With r2SCAN + Boltzmann transport with a constant relaxation time, we obtain for RbTe2O6 (Fd-3m, #227) (r2SCAN-optimized geometry) (remark: this method missed its lab check on Hall coefficients for a constant mean free path; its Fermi surface is small, so slight doping could change this greatly; the mean Hall coefficient's sign depends on the scattering that is assumed) a low-field ordinary Hall constant at 295 K (positive if hole-like) of -17.4 ×10⁻¹⁰ m³/C.
With HSE06 + Boltzmann transport with a constant relaxation time, we obtain for Rh6Ti2B (Fm-3m, #225) (r2SCAN-optimized geometry) (remark: the same calculation in r2SCAN missed its lab check on Hall coefficients for a constant mean free path) a low-field ordinary Hall constant at 295 K (positive if hole-like) of 2.38 ×10⁻¹⁰ m³/C.
With PBEsol + Boltzmann transport with a constant relaxation time, we obtain for GaRhLi2 (F-43m, #216) (r2SCAN-optimized geometry) (remark: the same calculation in r2SCAN missed its lab check on Hall coefficients for a constant mean free path; the mean Hall coefficient's sign depends on the scattering that is assumed) a low-field ordinary Hall constant at 295 K (positive if hole-like) of 0.183 ×10⁻¹⁰ m³/C.
Calculations on thiospinel CuIr2S4 (Fd-3m) (r2SCAN structure) with r2SCAN + Boltzmann transport with a constant mean free path (remark: this method missed its lab check; the mean Hall coefficient's sign depends on the scattering that is assumed) yield a low-field ordinary Hall constant at 295 K (positive if hole-like) of 2.59 ×10⁻¹⁰ m³/C.
With r2SCAN + Boltzmann transport with a constant relaxation time, we obtain for RuTaSi (Ima2, #46) (geometry optimized at the r²SCAN level, axis convention c < a < b) (remark: this method missed its lab check on Hall coefficients for a constant mean free path; so anisotropic that a polycrystal's value can lie far from the mean) an ordinary RH (B ∥ a, B → 0, 295 K) of -13.8 ×10⁻¹⁰ m³/C, an ordinary RH at 295 K (H ∥ b, low-field limit, negative if electron-like) of -5.70 ×10⁻¹⁰ m³/C, an ordinary weak-field Hall coefficient at 295 K with the field along the c axis (negative for electron-like carriers) of 0.017 ×10⁻¹⁰ m³/C and an orientationally averaged weak-field ordinary Hall coefficient at 295 K of -6.50 ×10⁻¹⁰ m³/C.
With HSE06 + Boltzmann transport with a constant relaxation time, we obtain for ZnAg2Mg (Fm-3m, #225) (r2SCAN-optimized geometry) (remark: the same calculation in r2SCAN missed its lab check on Hall coefficients for a constant mean free path) a low-field ordinary Hall constant at 295 K (positive if hole-like) of 0.162 ×10⁻¹⁰ m³/C.
Calculations on TlHg (Pm-3m, #221) (r2SCAN-optimized geometry) with r2SCAN + Boltzmann transport with a constant mean free path (remark: this method missed its lab check) yield a low-field ordinary Hall constant at 295 K (positive if hole-like) of -2.85 ×10⁻¹⁰ m³/C.
With r2SCAN + spin-orbit coupling + Boltzmann transport with a constant relaxation time, we obtain for Sn4IrLi (I4/mcm, #140) (r2SCAN-optimized geometry) (remark: the same calculation in r2SCAN missed its lab check on Hall coefficients for a constant mean free path; the mean Hall coefficient's sign depends on the scattering that is assumed; so anisotropic that a polycrystal's value can lie far from the mean) an ordinary RH (B ∥ a, B → 0, 295 K) of 17.8 ×10⁻¹⁰ m³/C, an ordinary weak-field Hall coefficient at 295 K with the field along the c axis (negative for electron-like carriers) of 9.00 ×10⁻¹⁰ m³/C and an orientationally averaged weak-field ordinary Hall coefficient at 295 K of 14.9 ×10⁻¹⁰ m³/C.
With HSE06 + Boltzmann transport with a constant mean free path, we obtain for TiRe (Pm-3m) (r2SCAN structure) (remark: the same calculation in r2SCAN missed its lab check) a low-field ordinary Hall constant at 295 K (positive if hole-like) of 1.76 ×10⁻¹⁰ m³/C.
Calculations on Y3Tl5 (Cmcm) (r2SCAN structure, axes b < a < c) with HSE06 + Boltzmann transport with a constant mean free path (remark: the same calculation in r2SCAN missed its lab check; a component's sign depends on the scattering that is assumed) yield an ordinary RH (B ∥ a, B → 0, 295 K) of 1.58 ×10⁻¹⁰ m³/C, an ordinary RH at 295 K (H ∥ b, low-field limit, negative if electron-like) of -5.93 ×10⁻¹⁰ m³/C, an ordinary weak-field Hall coefficient at 295 K with the field along the c axis (negative for electron-like carriers) of -4.14 ×10⁻¹⁰ m³/C and an orientationally averaged weak-field ordinary Hall coefficient at 295 K of -2.83 ×10⁻¹⁰ m³/C.
Calculations on Ag3O (P-31m, #162) (r2SCAN-optimized geometry) with PBEsol + Boltzmann transport with a constant mean free path (remark: the same calculation in r2SCAN missed its lab check; it has a gap, or nearly one, in some functional, so may be no metal; a component's sign depends on the scattering that is assumed) yield an ordinary RH (B ∥ a, B → 0, 295 K) of -4.05 ×10⁻¹⁰ m³/C, an ordinary weak-field Hall coefficient at 295 K with the field along the c axis (negative for electron-like carriers) of 14.8 ×10⁻¹⁰ m³/C and an orientationally averaged weak-field ordinary Hall coefficient at 295 K of 2.22 ×10⁻¹⁰ m³/C.
With r2SCAN + Boltzmann transport with a constant relaxation time, we obtain for gamma''-Ni3Nb (I4/mmm, #139) (r2SCAN-optimized geometry) (remark: this method missed its lab check on Hall coefficients for a constant mean free path) an ordinary RH (B ∥ a, B → 0, 295 K) of 0.921 ×10⁻¹⁰ m³/C, an ordinary weak-field Hall coefficient at 295 K with the field along the c axis (negative for electron-like carriers) of 3.48 ×10⁻¹⁰ m³/C and an orientationally averaged weak-field ordinary Hall coefficient at 295 K of 1.77 ×10⁻¹⁰ m³/C.
Calculations on CuZrSiP (P4/nmm, #129) with r2SCAN + Boltzmann transport with electron-phonon scattering (remark: this method missed its lab check on Hall coefficients for a constant mean free path; so anisotropic that a polycrystal's value can lie far from the mean) yield an ordinary RH (B ∥ a, B → 0, 295 K) of -8.68 ×10⁻¹⁰ m³/C, an ordinary weak-field Hall coefficient at 295 K with the field along the c axis (negative for electron-like carriers) of 3.90 ×10⁻¹⁰ m³/C, an orientationally averaged weak-field ordinary Hall coefficient at 295 K of -4.49 ×10⁻¹⁰ m³/C and a phonon-limited Hall mobility at 295 K from direction-averaged transport coefficients of 29 cm² V⁻¹ s⁻¹.
Calculations on dinickel phosphide (P-62m, #189) (r2SCAN-optimized geometry) with HSE06 + Boltzmann transport with a constant mean free path (remark: the same calculation in r2SCAN missed its lab check; a component's sign depends on the scattering that is assumed) yield an ordinary RH (B ∥ a, B → 0, 295 K) of 2.02 ×10⁻¹⁰ m³/C, an ordinary weak-field Hall coefficient at 295 K with the field along the c axis (negative for electron-like carriers) of 0.748 ×10⁻¹⁰ m³/C and an orientationally averaged weak-field ordinary Hall coefficient at 295 K of 1.59 ×10⁻¹⁰ m³/C.
With r2SCAN + spin-orbit coupling + Boltzmann transport with a constant relaxation time, we obtain for Ir5Sc2SiB2 (P4/mbm, #127) (r2SCAN-optimized geometry) (remark: the same calculation in r2SCAN missed its lab check on Hall coefficients for a constant mean free path; so anisotropic that a polycrystal's value can lie far from the mean) an ordinary RH (B ∥ a, B → 0, 295 K) of -2.40 ×10⁻¹⁰ m³/C, an ordinary weak-field Hall coefficient at 295 K with the field along the c axis (negative for electron-like carriers) of -33.3 ×10⁻¹⁰ m³/C and an orientationally averaged weak-field ordinary Hall coefficient at 295 K of -12.7 ×10⁻¹⁰ m³/C.
With HSE06 + Boltzmann transport with a constant mean free path, we obtain for h-RuHfP (r2SCAN-optimized geometry) (remark: the same calculation in r2SCAN missed its lab check; a component's sign depends on the scattering that is assumed; so anisotropic that a polycrystal's value can lie far from the mean) an ordinary RH (B ∥ a, B → 0, 295 K) of 1.02 ×10⁻¹⁰ m³/C, an ordinary weak-field Hall coefficient at 295 K with the field along the c axis (negative for electron-like carriers) of 11.8 ×10⁻¹⁰ m³/C and an orientationally averaged weak-field ordinary Hall coefficient at 295 K of 4.63 ×10⁻¹⁰ m³/C.
With HSE06 + Boltzmann transport with a constant mean free path, we obtain for tetragonal dimolybdenum nitride (r2SCAN-optimized geometry) (remark: the same calculation in r2SCAN missed its lab check; the lattice has imaginary phonons at 295 K in one or more functionals) an ordinary RH (B ∥ a, B → 0, 295 K) of -1.25 ×10⁻¹⁰ m³/C, an ordinary weak-field Hall coefficient at 295 K with the field along the c axis (negative for electron-like carriers) of -1.61 ×10⁻¹⁰ m³/C and an orientationally averaged weak-field ordinary Hall coefficient at 295 K of -1.37 ×10⁻¹⁰ m³/C.
Calculations on AgCd (Pm-3m) (r2SCAN structure) with HSE06 + Boltzmann transport with a constant mean free path (remark: the same calculation in r2SCAN missed its lab check; the lattice has imaginary phonons at 295 K in one or more functionals; the mean Hall coefficient's sign depends on the scattering that is assumed) yield a low-field ordinary Hall constant at 295 K (positive if hole-like) of 0.558 ×10⁻¹⁰ m³/C.
Calculations on Chevrel-phase Mo6YS8 (r2SCAN-optimized geometry) with HSE06 + Boltzmann transport with a constant relaxation time (remark: the same calculation in r2SCAN missed its lab check on Hall coefficients for a constant mean free path; so anisotropic that a polycrystal's value can lie far from the mean) yield an ordinary RH (B ∥ a, B → 0, 295 K) of 14.4 ×10⁻¹⁰ m³/C, an ordinary weak-field Hall coefficient at 295 K with the field along the c axis (negative for electron-like carriers) of 53.2 ×10⁻¹⁰ m³/C and an orientationally averaged weak-field ordinary Hall coefficient at 295 K of 27.4 ×10⁻¹⁰ m³/C.
With PBEsol + Boltzmann transport with a constant relaxation time, we obtain for Chevrel phase LiMo6Se8 (R-3) (r2SCAN structure) (remark: the same calculation in r2SCAN missed its lab check on Hall coefficients for a constant mean free path; the mean Hall coefficient's sign depends on the scattering that is assumed) an ordinary RH (B ∥ a, B → 0, 295 K) of -7.03 ×10⁻¹⁰ m³/C, an ordinary weak-field Hall coefficient at 295 K with the field along the c axis (negative for electron-like carriers) of -7.08 ×10⁻¹⁰ m³/C and an orientationally averaged weak-field ordinary Hall coefficient at 295 K of -7.04 ×10⁻¹⁰ m³/C.
With LAK + Boltzmann transport with a constant relaxation time, we obtain for GaZr2 (I4/mcm, #140) (r2SCAN-optimized geometry) (remark: the same calculation in r2SCAN missed its lab check on Hall coefficients for a constant mean free path) an ordinary RH (B ∥ a, B → 0, 295 K) of 0.960 ×10⁻¹⁰ m³/C, an ordinary weak-field Hall coefficient at 295 K with the field along the c axis (negative for electron-like carriers) of 3.99 ×10⁻¹⁰ m³/C and an orientationally averaged weak-field ordinary Hall coefficient at 295 K of 1.97 ×10⁻¹⁰ m³/C.
With PBEsol + Boltzmann transport with a constant mean free path, we obtain for NiSc (Pm-3m, #221) (r2SCAN-optimized geometry) (remark: the same calculation in r2SCAN missed its lab check) a low-field ordinary Hall constant at 295 K (positive if hole-like) of -0.500 ×10⁻¹⁰ m³/C.
Calculations on BaAl2Si2 (Cmcm) (r2SCAN structure, axes a < c < b) with r2SCAN + Boltzmann transport with a constant mean free path (remark: this method missed its lab check) yield an ordinary RH (B ∥ a, B → 0, 295 K) of 0.243 ×10⁻¹⁰ m³/C, an ordinary RH at 295 K (H ∥ b, low-field limit, negative if electron-like) of -28.0 ×10⁻¹⁰ m³/C, an ordinary weak-field Hall coefficient at 295 K with the field along the c axis (negative for electron-like carriers) of -6.87 ×10⁻¹⁰ m³/C and an orientationally averaged weak-field ordinary Hall coefficient at 295 K of -11.5 ×10⁻¹⁰ m³/C.
Calculations on HgY (Pm-3m, #221) (r2SCAN-optimized geometry) with r2SCAN + Boltzmann transport with a constant mean free path (remark: this method missed its lab check; the mean Hall coefficient's sign depends on the scattering that is assumed) yield a low-field ordinary Hall constant at 295 K (positive if hole-like) of 1.09 ×10⁻¹⁰ m³/C.
Calculations on SrSn3 (R-3m) (r2SCAN structure) with r2SCAN + spin-orbit coupling + Boltzmann transport with a constant relaxation time (remark: the same calculation in r2SCAN missed its lab check on Hall coefficients for a constant mean free path) yield an ordinary RH (B ∥ a, B → 0, 295 K) of 8.95 ×10⁻¹⁰ m³/C, an ordinary weak-field Hall coefficient at 295 K with the field along the c axis (negative for electron-like carriers) of 7.23 ×10⁻¹⁰ m³/C and an orientationally averaged weak-field ordinary Hall coefficient at 295 K of 8.38 ×10⁻¹⁰ m³/C.
Calculations on Pb3InZr5 (P63/mcm, #193) (r2SCAN-optimized geometry) with r2SCAN + Boltzmann transport with a constant mean free path (remark: this method missed its lab check; the bands' parts of the mean Hall coefficient nearly cancel, so unequal scattering could change even its sign; so anisotropic that a polycrystal's value can lie far from the mean) yield an ordinary RH (B ∥ a, B → 0, 295 K) of -2.26 ×10⁻¹⁰ m³/C, an ordinary weak-field Hall coefficient at 295 K with the field along the c axis (negative for electron-like carriers) of -4.21 ×10⁻¹⁰ m³/C and an orientationally averaged weak-field ordinary Hall coefficient at 295 K of -2.91 ×10⁻¹⁰ m³/C.
Calculations on hcp Zn (P63/mmc) with r2SCAN + Boltzmann transport with electron-phonon scattering (remark: this method missed its lab check on Hall coefficients for a constant mean free path) yield an ordinary RH (B ∥ a, B → 0, 295 K) of 0.063 ×10⁻¹⁰ m³/C, an ordinary weak-field Hall coefficient at 295 K with the field along the c axis (negative for electron-like carriers) of 2.90 ×10⁻¹⁰ m³/C, an orientationally averaged weak-field ordinary Hall coefficient at 295 K of 1.01 ×10⁻¹⁰ m³/C and a phonon-limited Hall mobility at 295 K from direction-averaged transport coefficients of 14 cm² V⁻¹ s⁻¹.
With r2SCAN + spin-orbit coupling + Boltzmann transport with a constant mean free path, we obtain for MoSi2-type AlAu2 (r2SCAN-optimized geometry) (remark: the same calculation in r2SCAN missed its lab check; the lattice has imaginary phonons at 295 K in one or more functionals) an ordinary RH (B ∥ a, B → 0, 295 K) of 1.91 ×10⁻¹⁰ m³/C, an ordinary weak-field Hall coefficient at 295 K with the field along the c axis (negative for electron-like carriers) of 1.61 ×10⁻¹⁰ m³/C and an orientationally averaged weak-field ordinary Hall coefficient at 295 K of 1.81 ×10⁻¹⁰ m³/C.
Calculations on CrB-type PtZr (r2SCAN cell and atomic positions, with b > c > a) with r2SCAN + spin-orbit coupling + Boltzmann transport with a constant mean free path (remark: the same calculation in r2SCAN missed its lab check; the lattice has imaginary phonons at 295 K in one or more functionals) yield an ordinary RH (B ∥ a, B → 0, 295 K) of -3.54 ×10⁻¹⁰ m³/C, an ordinary RH at 295 K (H ∥ b, low-field limit, negative if electron-like) of -2.15 ×10⁻¹⁰ m³/C, an ordinary weak-field Hall coefficient at 295 K with the field along the c axis (negative for electron-like carriers) of -0.797 ×10⁻¹⁰ m³/C and an orientationally averaged weak-field ordinary Hall coefficient at 295 K of -2.16 ×10⁻¹⁰ m³/C.
With PBEsol + Boltzmann transport with a constant relaxation time, we obtain for Ni3Lu2Si5 (Ibam, #72) (geometry optimized at the r²SCAN level, axis convention c < a < b) (remark: the same calculation in r2SCAN missed its lab check on Hall coefficients for a constant mean free path) an ordinary RH (B ∥ a, B → 0, 295 K) of 10.9 ×10⁻¹⁰ m³/C, an ordinary RH at 295 K (H ∥ b, low-field limit, negative if electron-like) of 9.24 ×10⁻¹⁰ m³/C, an ordinary weak-field Hall coefficient at 295 K with the field along the c axis (negative for electron-like carriers) of 13.2 ×10⁻¹⁰ m³/C and an orientationally averaged weak-field ordinary Hall coefficient at 295 K of 11.1 ×10⁻¹⁰ m³/C.
Calculations on Mg3Pt (P63/mmc) (r2SCAN structure) with HSE06 + Boltzmann transport with a constant mean free path (remark: the same calculation in r2SCAN missed its lab check; a component's sign depends on the scattering that is assumed) yield an ordinary RH (B ∥ a, B → 0, 295 K) of -0.359 ×10⁻¹⁰ m³/C, an ordinary weak-field Hall coefficient at 295 K with the field along the c axis (negative for electron-like carriers) of 1.08 ×10⁻¹⁰ m³/C and an orientationally averaged weak-field ordinary Hall coefficient at 295 K of 0.122 ×10⁻¹⁰ m³/C.
With r2SCAN + spin-orbit coupling + Boltzmann transport with a constant mean free path, we obtain for Bi4Pt3La3 (I-43d, #220) (r2SCAN-optimized geometry) (remark: the same calculation in r2SCAN missed its lab check; without dispersion, so weakly bound layers or chains may lie too far apart) a low-field ordinary Hall constant at 295 K (positive if hole-like) of 2.36 ×10⁻¹⁰ m³/C.